According to a learned potential, at 300 K with vibrations, on a structure that the potential relaxed and DFT didn't, CuAl$_{2}$SiP$_{4}$ (I-42m) has a vibrationally corrected equilibrium volume at 300 K (machine learning interatomic potential) of 19.13 A^3/atom.